*NH3 + *O → *NH2 + *OH step over N-terminated ε-phase TaN(10-11) by rev-vdW-DF2 (remark: this method missed its lab check) → activation barrier from the separately adsorbed reactants 0.87 eV
Cl atom elimination from ZrCl(NH2)2 upon gas-phase electron capture to leave the Zr(NH2)2⁻ anion by CCSD(T)//ωB97X-D3(BJ) (remark: not checked against measurements) → thermochemical threshold energy at 0 K 4.85 eV
Cl–H bond scission of HCl* to Cl* + H* over the Si termination of NiSi2(111) by harmonic transition-state theory on rev-vdW-DF2 (remark: this method missed its lab check on barriers) → log10 of the forward rate constant in s⁻¹ (200 °C) 9.9, log10 of the forward rate constant in s⁻¹ (300 °C) 10.2, log10 of the forward rate constant in s⁻¹ (400 °C) 10.4, log10 of the backward rate constant in s⁻¹ (300 °C, per site at unit coverages) -0.4, log10 of the reaction probability per collision from the gas (300 °C) -2.0
InMe3 adsorbed on bare wurtzite ZnO(10-10), coverage 0.75 per nm², intact by r2SCAN+rVV10 (remark: not checked against measurements; partly dissociated, with a bond stretched by over 18%; at best metastable, as a reacted form is lower in r2SCAN+rVV10) → adsorption energy (negative if bound) -1.92 eV
B-diniobium pentoxide, Gd substituting for Nb, with the pure elements as reservoirs by DFT-HSE06 (remark: a hybrid suits this metal reservoir poorly; the guest's 4f shell is frozen; not checked against measurements) → formation energy with Fermi level in mid gap 1.32 eV, most stable charge with Fermi level in mid gap -2 e, formation energy with Fermi level at valence band top (charge 0) 3.19 eV, formation energy with Fermi level at valence band top (charge -1) 4.34 eV, formation energy with Fermi level at valence band top (charge -2) 5.49 eV
unsupported (10-10) nanosheet of 2 cation layers taken from the wurtzite polymorph of AlN (P6_3mc), bare by r2SCAN+rVV10 (remark: not checked against measurements; it may have no barrier to the lower form; only metastable; the k-mesh can miss a band edge) → electron affinity (from the bulk band edge, mean of both faces) 1.30 eV
surface reaction CH3C(C)CH2(ads) → CH2C(C)CH2(ads) + H(ads) on the Mo/N-terminated (001) plane of β-Mo2N by r2SCAN+rVV10//rev-vdW-DF2 (remark: not checked against measurements) → reaction energy (each species adsorbed separately) -0.53 eV
aqueous [GaF3(OH)(H2O)2]⁻, octahedral, singlet by B3LYP-D4/C-PCM with no outer waters → O-H bond length of the most positive H 0.971 Å, zero-point energy 174.9 kJ/mol, coordination number of Ga 6
the intermediate in the aqueous oxidation of the Si-Ge bond of Si(OH)3-GeH3 (a cluster model of SiGe) by H2O2, 3 further explicit waters, etchant at 1 mol/L, multistep oxidation; at this point: adduct by B3LYP-D4/C-PCM → Si-Ge distance (bond to the leaving group) 2.426 Å
missing O atom near the interface of a Si4O5N2 film on Si(001), 0.6 Å into the amorphous Si4O5N2 from interface 1, at a site bonded to 2 Si, Fermi level at the VBM of Si, against O2 molecules by DFT-r2SCAN (remark: one site in one model; not checked against measurements) → formation energy (charge +2) 7.10 eV, formation energy (charge +1) 6.67 eV, formation energy (charge 0) 5.84 eV, formation energy (charge -1) 7.14 eV, formation energy (charge -2) 8.74 eV
amorphous In-Ga-Zn oxide (In:Ga:Zn = 5:1:6), O atom (bonded to 1 In and 3 Zn; 3.03 Å from the defect) at an O vacancy holding one H (charge -1; as H on metal; the missing O was bonded to 2 In and 2 Zn; nearest metals Zn at 2.0 Å, Zn at 2.1 Å, In at 2.1 Å, In at 2.3 Å and In at 3.7 Å) by DFT-r2SCAN (remark: such values missed their lab check; a learned potential made the glass; metals trap two of the electrons, and in HSE06 such forms are almost never as stable as charge +1; includes a lasting rearrangement of the glass) → quadrupole coupling C_Q of ¹⁷O 1.64 MHz, field-gradient asymmetry η 0.84
WS2 (2H polytype, P63/mmc) containing 5.7×10²⁰ Ta atoms per cm³ on 3.12% of its W lattice sites, bulk layered crystal, periodic array of neutral dopants, at the undoped r2SCAN+rVV10 lattice, no spin-orbit coupling by TASK on r2SCAN+rVV10 geometries (remark: not checked against measurements) → Fermi level below the valence band edge (undoped host with as many holes in rigid bands) 0.371 eV, density of states at the Fermi level (undoped host with as many holes in rigid bands) 2.5e+21 per eV per cm³